{"compound": "SrPdSi", "space_group": "P213", "system": "(001) surface, 13.0 Å film", "method": "r²SCAN", "WF [eV]": 3.22}
{"compound": "VRh2Pt", "space_group": "Ama2", "system": "(100) surface, 8.6 Å film", "method": "HSE", "WF [eV]": 5.23}
{"compound": "Cu1 Hf1 In1 Pd1(110) slab", "space_group": "F-43m", "system": "11.3 Å thick film", "method": "HSE", "WF [eV]": 4.23}
{"compound": "Ca1 La1 S2(110) slab", "space_group": "P4/mmm", "system": "14.3 Å thick film", "method": "r2SCAN+SOC", "WF [eV]": 1.93}
{"compound": "B4 La3(100) slab", "space_group": "Immm", "system": "7.9 Å thick film", "method": "HSE", "WF [eV]": 2.45}
{"compound": "Fe5 Ir1(010) slab", "space_group": "Cmmm", "system": "8.6 Å thick film", "method": "GGA-PBEsol", "WF [eV]": 3.98}
{"compound": "Nb3VGa2C2", "space_group": "P3m1", "system": "(11-20) surface, 7.7 Å film", "method": "HSE", "WF [eV]": 3.54}
{"compound": "Cu1 Ru4 Ti5(101) slab", "space_group": "P4/m", "system": "11.1 Å thick film", "method": "HSE", "WF [eV]": 3.39}
{"compound": "Ni4Cu3Al", "space_group": "I4/mmm", "system": "(100) surface, 3.6 Å film", "method": "N12", "WF [eV]": 4.54}
{"compound": "Co3 Ti1(0001) slab", "space_group": "R-3m", "system": "18.4 Å thick film", "method": "r²SCAN", "remark": "doubtful", "WF [eV]": 4.77}
{"compound": "Ti2Sn", "space_group": "P63/mmc", "system": "(10-10) surface, 16.3 Å film", "method": "r2SCAN-L", "WF [eV]": 4.11}
{"compound": "Sn2 Te5(010) slab", "space_group": "C2/m", "system": "10.7 Å thick film", "method": "GGA-PBEsol", "remark": "doubtful", "WF [eV]": 4.30}